rubidium dititanate (C2/m)
functional: r2SCAN
remark: without LO-TO splitting
ω_max(Γ): 896 cm^-1

spinel Sc₂CdSe₄
functional: r2SCAN+rVV10
remark: without LO-TO splitting
ω_max(Γ): 303 cm^-1

selenium dioxide (Ama2)
functional: r2SCAN
remark: without LO-TO splitting
ω_max(Γ): 931 cm^-1

W₂ScLuN₆ (R3)
functional: r2SCAN+rVV10
remark: without LO-TO splitting
ω_max(Γ): 973 cm^-1

Zn₂GeSiSb₄ (I4̄)
functional: r2SCAN+rVV10
remark: without LO-TO splitting
ω_max(Γ): 337 cm^-1

LuLiO₂ (I4₁/amd)
functional: HSE06
remark: without LO-TO splitting
ω_max(Γ): 532 cm^-1

Zn₂PoO₃Cl₂ (P2₁/m)
functional: r2SCAN+rVV10
remark: without LO-TO splitting
ω_max(Γ): 705 cm^-1

CaPb2F6 (P-62m)
functional: r2SCAN
remark: without LO-TO splitting
ω_max(Γ): 390 cm^-1

Ca₄Si₉O₁₉F₆ (P2)
functional: r2SCAN
remark: without LO-TO splitting
ω_max(Γ): 1247 cm^-1

AlB₂P₃O₁₂ (Cc)
functional: r2SCAN+rVV10
remark: without LO-TO splitting
ω_max(Γ): 1259 cm^-1

NaAsS2 (P21/c)
functional: r2SCAN+rVV10
remark: without LO-TO splitting
ω_max(Γ): 412 cm^-1

Ga₃InSe₆ (P1)
functional: r2SCAN
remark: without LO-TO splitting
ω_max(Γ): 284 cm^-1

MgPbAgF₅ (P1̄)
functional: r2SCAN
remark: without LO-TO splitting
ω_max(Γ): 540 cm^-1

monoclinic LuKRb₂F₆
functional: r2SCAN
remark: without LO-TO splitting
ω_max(Γ): 482 cm^-1

NbReO6 (R3)
functional: r2SCAN
remark: without LO-TO splitting
ω_max(Γ): 1033 cm^-1

Bi₂PbS₄ (R3̄m)
functional: PBEsol
remark: without LO-TO splitting
ω_max(Γ): 250 cm^-1